DFT results

Task: estimate the DFT-r2SCAN result for triclinic strontium pyroborate (P-1).
Answer: average QTAIM atomic volume of Sr 17.7 Å3, average QTAIM atomic volume of B 1.7 Å3 and average QTAIM atomic volume of O 17.5 Å3

Q: What does DFT-r2SCAN give for hexagonal ordered PtSb0.75As0.25 (P-6m2)?
A: The Drude plasma frequency is 5.67 eV, the rms band velocity at the Fermi level is 7.36 ×10⁵ m/s, the ρ·λ is 12.1 ×10⁻¹⁶ Ω m², the min. plasma freq. is 5.24 eV, the largest principal plasma frequency is 5.88 eV and the product of bulk resistivity and mean free path (ρ0λ) along the optimal axis is 11.3 ×10⁻¹⁶ Ω m².

Q: What does DFT-r2SCAN give for Ti3Cu2In2 (Cmmm)?
A: The shear modulus is 57.8 GPa, the E-modulus is 148 GPa, the Poisson's ratio σ is 0.28, the density is 7.08 g cm⁻³, the B is 112 GPa and the elastic anisotropy index Aᵁ is 0.32.

Q: What does r2SCAN+U give for orthorhombic Ba3Cr2TaO9 (Ama2)?
A: The minimum Cr–O interatomic distance is 1.92 Å, the minimum Ta–O interatomic distance is 1.98 Å and the minimum Ba–O interatomic distance is 2.82 Å.